Computed values

Task: estimate the r2SCAN+rVV10 result for the reaction Si-C + HCl → Si-Cl + H-C of one molecule with one Si-C bond in organosilicate glass (SiCOH) with CH2 as a quarter of its bridges (modelled as Si32C16O48H32) (at one 1.9 Å bond picked for a low product, with the attacked Si bonded to 1 O and 3 C, and the leaving C to 2 H and 2 Si at angles of 108°, 109° and 117° to the bond) (remark: barely checked against measurements; the glass is a bond-switching model; probably about 0.2 eV too low, to judge by coupled cluster on molecules).
Answer: transition-state energy (relative to the free gas and the empty glass) 2.05 eV and activation barrier (from the molecule's lowest state beside the bond) 2.29 eV

Q: What does r2SCAN+rVV10 give for the reaction [C2H3O2]* + Ru(acac)3 → acac* + [C2H3O2]Ru(acac)2 (Ru(acac)3 = tris(acetylacetonato)ruthenium) at a full inhibitor layer of acetic acid (bound by AcOH + OH* → C2H3O2* + H2O; 0.7 per nm²) on methylated a-SiO2 (SiOCH model) with 2.8 Si-CH3 and 1.4 OH per nm² (1.45 nm² cell) (remark: not checked against measurements; a higher saddle may lie on the way; an unconfirmed saddle; one patch of a glass that a learned potential made; the slab may have a lower form)?
A: The transition-state energy (relative to the separated reactants) is 1.36 eV.

Task: estimate the optB88-vdW//r2SCAN+rVV10 result for the reaction HfCp(OMe)3 → Hf(C5H5)(OMe)2* + OMe* (HfCp(OMe)3 = (cyclopentadienyl)trimethoxohafnium) at a full inhibitor layer of (dimethylamino)trimethylsilane (bound by SiMe3(NMe2) → SiC5H14N* + ½ H2; 2.0 per nm²) on bare W(110) surface (1.48 nm² cell) (remark: not checked against measurements; from a constrained structure, not a true saddle; its electronic state is in doubt; the inhibitors move aside, over an unknown barrier).
Answer: transition-state energy (relative to the separated reactants) 1.14 eV, activation barrier (from the adsorbed state) 2.05 eV and shift of the transition-state energy by the inhibitor (inhibited less uninhibited surface, each at its best site) 3.95 eV

Q: What does r2SCAN+rVV10 give for the reaction Si-O + H2 → Si-H + H-O of one molecule with one Si-O bond in borophosphosilicate glass (BPSG) with 3 B and 2 P atoms per 14 Si atoms (Si28B6P4O75 cell) (at one 1.62 Å bond picked as typical, with the attacked Si bonded to 4 O, and the leaving O to 2 Si at an angle of 143° to the bond) (remark: barely checked against measurements; the glass is a bond-switching model; probably about 0.2 eV too low, to judge by coupled cluster on molecules; a higher saddle may lie on the way)?
A: The transition-state energy (relative to the free gas and the empty glass) is 2.71 eV and the activation barrier (from the molecule's lowest state beside the bond) is 2.70 eV.

Q: What does optB88-vdW//r2SCAN+rVV10 give for the reaction O-H* + Ru(EtCp)2 → O-Ru(EtCp)* + EtCpH (Ru(EtCp)2 = bis(ethylcyclopentadienyl)ruthenium) at a full inhibitor layer of butylphosphonic acid (bound by BuPO3H2 + OH* → PC4H10O3* + H2O; 4.7 per nm²), less one molecule per cell, on amorphous Ta2O5 with 4.7 OH per nm² (1.27 nm² cell) (remark: not checked against measurements; from a constrained structure, not a true saddle; one patch of a glass that a learned potential made; the reference layer relaxed to a lower form; the slab has a lower form)?
A: The transition-state energy (relative to the separated reactants) is 2.09 eV, the activation barrier (from the adsorbed state) is 3.10 eV and the shift of the transition-state energy by the inhibitor (inhibited less uninhibited surface, each at its best site) is 2.24 eV.

Q: What does optB88-vdW//r2SCAN+rVV10 give for the reaction Hf(NMe2)4 → Hf(NMe2)4* (between the inhibitors; Hf(NMe2)4 = tetrakis(dimethylamido)hafnium) at a full inhibitor layer of 1,2,4-triazole (bound by triazole → C2H3N3*; 3.8 per nm²), less one molecule per cell, on bare Ru(0001) (1.57 nm² cell) (remark: not checked against measurements; the inhibitors move aside, over an unknown barrier; the top may be a constrained point on the way into the layer)?
A: The transition-state energy (relative to the separated reactants) is -0.83 eV and the activation barrier (from the adsorbed state) is 0.32 eV.

Q: What does rev-vdW-DF2 on r2SCAN+rVV10 geometries give for the reaction Si-N + HF → Si-F + H-N of one molecule with one Si-N bond in amorphous SiBCN with 8% H (modelled as Si28B24N54C8H10) (at one 1.8 Å bond picked for a low transition state, with the attacked Si bonded to 3 N and 1 C, and the leaving N to 3 Si at angles of 100° and 107° to the bond) (remark: barely checked against measurements; the glass is a bond-switching model; this glass's gap and easiest reactions may be those of defects; probably about 0.2 eV too low, to judge by coupled cluster on molecules; the attacked bond doesn't fully break)?
A: The transition-state energy (relative to the free gas and the empty glass) is -0.29 eV and the activation barrier (from the molecule's lowest state beside the bond) is 0.55 eV.

Q: What does optB88-vdW//r2SCAN+rVV10 give for the reaction O-H* + HfCl4 → O-HfCl3* + HCl at a full inhibitor layer of 3-hexyne (bound by hexyne + H* → C6H11*; 2.7 per nm²) on amorphous TiO2 with 4.1 OH per nm² (1.46 nm² cell) (remark: not checked against measurements; a higher saddle may lie on the way; an unconfirmed saddle; one patch of a glass that a learned potential made)?
A: The transition-state energy (relative to the separated reactants) is -1.10 eV, the activation barrier (from the adsorbed state) is 0.74 eV and the shift of the transition-state energy by the inhibitor (inhibited less uninhibited surface, each at its best site) is 0.29 eV.

Task: estimate the HSE06-D3(BJ)//r2SCAN+rVV10 result for the reaction SiH3(g) + Cl* → SiH3Cl(g) (abstraction by a radical) at a surface Si atom that is rebonded to a step on Cl-passivated Si(001)-(2×1) with rebonded SB step edges (4.73 nm² cell) (remark: r2SCAN+rVV10 missed its lab check on barriers; a barrierless path may exist; its electronic state is in doubt).
Answer: transition-state energy (relative to the separated reactants) -0.66 eV and reverse barrier (from the adsorbed products) 0.34 eV

Q: What does ωB97M-V//r2SCAN+rVV10 give for the reaction N-H* + HfCl4 → N-HfCl3* + HCl at a full inhibitor layer of HCOOH (bound by HCOOH + NH2* → CHO2* + NH3; 4.3 per nm²) on a-Si3N4 with 4.3 NH2/nm² and 4.3 NH/nm² (1.16 nm² cell) (remark: not checked against measurements; its edge-sharing tetrahedra may be unusually reactive; one patch of a glass that a learned potential made; the slab has a lower form)?
A: The transition-state energy (relative to the separated reactants) is 0.24 eV, the activation barrier (from the adsorbed state) is 2.01 eV, the shift of the transition-state energy by the inhibitor (inhibited less uninhibited surface, each at its best site) is 1.56 eV and the reaction energy (from the separated reactants to the separated products) is 0.14 eV.

Task: estimate the optB88-vdW//r2SCAN+rVV10 result for the reaction OH* + aniline → NHPh* + H2O on native cobalt oxide, modelled as wurtzite CoO(0001) with 5.7 bridging OH/nm² (1.40 nm² cell) (remark: r2SCAN+rVV10 missed its lab check on barriers; this method nearly closes the oxide's gap).
Answer: transition-state energy (relative to the separated reactants) -0.84 eV

Q: What does rev-vdW-DF2//r2SCAN+rVV10 give for the reaction [C5H7O2]* + MoOCl4 → Cl* + [C5H7O2]MoOCl3* at a full inhibitor layer of acetylacetone (enol) (bound by Hacac → C5H7O2* + ½ H2; 3.4 per nm²) on bare TiN(100) (1.78 nm² cell) (remark: not checked against measurements; the top may be a constrained point on the way into the layer)?
A: The transition-state energy (relative to the separated reactants) is 0.18 eV.